Formula & Case & Method & Remark & Result \\
\hline
Zn2SnO4 (P4122), with 12.5% of Zn replaced by Ce (3.1 × 10^21 cm^-3) & ordered array of neutral impurities, 4 nearest-neighbor O, pure host's r2SCAN lattice, spin-orbit coupling neglected & LAK on r²SCAN geometries & the same calculation in HSE06 missed its lab check & calculated host band gap change from the same number of free electrons alone (jellium countercharge, no dopant atoms) -0.020 eV; absorption-edge blueshift for the pristine host with as many added electrons and a uniform compensating background 1.897 eV; optical effective mass m*_opt of the dopant-free host with as many extra electrons and a uniform neutralizing background 0.571 m_0; unscreened Drude plasma energy with the dopants replaced by jellium at the same free-electron density 2.73 eV \\
GaAlAs2 (P-4m2) at a substitutional Mg doping level of 1.4×10²¹/cm³ (12.5% of Al positions) & chemically ordered alloy, periodic neutral impurities, r2SCAN lattice of the undoped host, spin-orbit coupling neglected & LAK on r²SCAN geometries & the same calculation in HSE06 missed its lab check & calculated Δ(E_C − E_V) of the pristine host with the same density p of jellium-compensated holes 0.018 eV; increase in the absorption threshold energy on adding the same number of holes to the undoped host in jellium 0.340 eV; hole optical mass in the jellium-doped pure host at equal carrier density 0.529 m_0; unscreened plasma energy of the undoped host at the same hole concentration with a jellium background 1.89 eV \\
crystalline InGaZnO4 (R3m) containing 7.7×10²⁰ cm⁻³ of substitutional Br on 1.56% of the O positions & Ga and Zn each in their own layers, supercell of neutral dopants, dopant site with 1 Ga and 3 Zn nearest neighbors, lattice constants from undoped r2SCAN, SOC not included & r²SCAN & the same calculation in HSE06 missed its lab check & calculated host band gap change from the same number of free electrons alone (jellium countercharge, no dopant atoms) -0.001 eV; absorption-edge blueshift for the pristine host with as many added electrons and a uniform compensating background 1.007 eV; optical effective mass m*_opt of the dopant-free host with as many extra electrons and a uniform neutralizing background 0.390 m_0; unscreened Drude plasma energy with the dopants replaced by jellium at the same free-electron density 1.65 eV \\
Cd-doped Ge (Fd-3m, 6.8×10²⁰ cm⁻³, 1.56 at.% substitutional Cd) & neutral dopants in a periodic supercell, undoped r2SCAN lattice parameters, without SOC, CBM taken at L & LAK on r²SCAN geometries & the same calculation in HSE06 missed its lab check & calculated Δ(E_C − E_V) of the pristine host with the same density p of jellium-compensated holes 0.007 eV; increase in the absorption threshold energy on adding the same number of holes to the undoped host in jellium 0.859 eV; hole optical mass in the jellium-doped pure host at equal carrier density 0.329 m_0; unscreened plasma energy of the undoped host at the same hole concentration with a jellium background 2.39 eV \\
Se-site-doped ZnSe (F-43m) with 6.9×10²⁰ Br atoms per cm³ (3.12% of that sublattice) & periodic neutral impurities, r2SCAN lattice of the undoped host, spin-orbit coupling neglected & HSE06 on r²SCAN geometries & this method missed its lab check & calculated host band gap change from the same number of free electrons alone (jellium countercharge, no dopant atoms) -0.075 eV \\